DFT results

Task: estimate the r2SCAN+rVV10 result for hexagonal germanium monotelluride (GeTe) (P6₃mc).
Answer: calculated density 4.94 g cm⁻³, E_hull (compound itself excluded from the hull) 223 meV per atom and cohesive energy (E_coh) 3.11 eV per atom
Experiment gives GeTe (R3m) a cohesive energy of 589 kJ/mol (heats of formation). Experiment gives GeTe (rhombohedral, low-temperature, R3m) a density of 6.2 g/cm³ (experimental density).

Task: estimate the r2SCAN+U result for monoclinic AlCrO₂(OH)₂ (Pm).
Answer: lowest zone-center optical phonon frequency 254 1/cm

Q: What does r2SCAN+DMFT at 600 K with no U on the anions and a fixed double counting give for orthorhombic ScTi₂N₃ (Immm) (double counting: fixed, bands: r2scan, kelvin: 600, wavelength: 633)?
A: The paramagnetic gap from the DMFT optics calculation is 0.0 eV, the R(633 nm) from DMFT is 54 %, the DMFT absorption coefficient at 633 nm is 34.8 per μm, the optical spectral weight ratio SW_DMFT/SW_band (0.5 eV cutoff) is 90 %, the solar absorptivity of the planar metal surface from dynamical mean-field theory is 40 % and the light transmittance τv (metal film, thickness 10 nm, DMFT) is 77 %.

Q: What does r2SCAN give for monoclinic Hf₃C₂O (C2/m)?
A: The r2SCAN plasma frequency is 4.60 eV, the r2SCAN resistivity of a square wire of width 8 nm at 300 K is 28.0 μΩ·cm, the r2SCAN electron-phonon resistivity at 77 K in the Ziman approximation is 2.52 μΩ·cm, the τ_Drude (300 K, r2SCAN) is 9.5 fs, the temperature coefficient of resistivity (TCR) due to electron-phonon scattering at 300 K is 0.438 % per K and the ratio of the largest to the smallest principal resistivity calculated with r2SCAN is 2.01.

Q: What does r2SCAN give for a (325̄1) slab of rhombohedral Lu₃YC₃ (R3c) (remark: may be polar)?
A: The γ_surf is 1.66 J m⁻².

Q: What does r2SCAN give for rhombohedral LuCuTe₂ (R3m)?
A: The magnetic moment is 0.00 Bohr magnetons per atom.

Q: What does r2SCAN, for the best-conducting or the mean polarisation give for orthorhombic Zr₂Se₂S (Fddd) (remark: above a zero of ε1 at 1.89 eV that is too damped to count)?
A: The lowest plasmon energy (best-conducting or mean polarization) is 19.44 eV.

Task: estimate the r2SCAN result for hexagonal Sc₂Tc₃Al (P6₃/mmc).
Answer: formation energy per atom -0.45 eV per atom

Task: estimate the r2SCAN result for triclinic Ga₂GeO₅ (P1̄).
Answer: calculated density 5.74 g cm⁻³, E_hull (compound itself excluded from the hull) 12 meV per atom and cohesive energy (E_coh) 4.94 eV per atom
In experiments on Ga2GeO5 (Pnnm), the density is 4.98 g/cm³.

Task: estimate the HSEsol result for zinc-blende gallium(III) arsenide (F4̄3m).
Answer: optical permittivity ε_opt 10.84, lowest zone-center optical phonon frequency 275 1/cm and highest Γ-point phonon frequency including LO–TO splitting 297 1/cm
Experimentally, it has an electronic permittivity of 11 (zincblende, 298 K).

Q: What does MPB, on r2SCAN with the gap of HSE06 give for ThSiO4 (P21/c)?
A: The shortest wavelength with anomalous dispersion in a waveguide is 514 nm.

Task: estimate the phonons alone in r2SCAN, at 300 K result for tetragonal LiZr₃N₄ (I4/mmm).
Answer: electron mean free path λ at 300 K (r2SCAN) 8.6 nm